## MgIr2Zn6, slab model of the (11-20) surface, about 7 Å thick ({10-10} on the underlying hexagonal axes), with Cd for the outermost Zn
HSE06 results
electron work function: 4.1 eV

## (100) TaNb2Ge2 surface (space group P4/mbm, No. 127), 10.2 Å film
HSE06 results
electron work function: 4.3 eV

## (010) Mg2NiGa3 surface (space group Cmcm, No. 63), 4.2 Å film
PBEsol results
electron work function: 4.0 eV

## (100) LaY2In surface (space group I-4m2, No. 119), 9.5 Å film
vdW-DF-cx results
electron work function: 2.3 eV

## (100) Co4Ni surface (space group C2/m, No. 12), 10.6 Å film
vdW-DF2 results
electron work function: 4.5 eV

## Hf2Ru (space group P4/mmm), (110) surface, 9.1 Å film
vdW-DF-cx results
electron work function: 4.3 eV

## CoCuSn6 (space group R-3), (10-10) surface, 8.8 Å film
r2SCAN results
electron work function: 4.2 eV

## (100) Sr2Cu2Zn surface (space group Immm, No. 71), 8.5 Å film
LDA results
electron work function: 2.8 eV